DFT results

## the gas-phase ligand exchange AlH(CH3)2 + SiH(CH3)3 → AlH2(CH3) + Si(CH3)4
ωB97X-D3(BJ) results
d(Al–H) of the new bond in the first product: 1.59 Å
Mayer bond index for the Al-H bond formed in the first product: 0.95
Hirshfeld charge of Al in the first product: 0.52 e
Si-C distance (new bond, second product): 1.88 Å
Si-C Mayer BO (bond formed, product 2): 1.12
Hirshfeld charge on Si in the second product: 0.39 e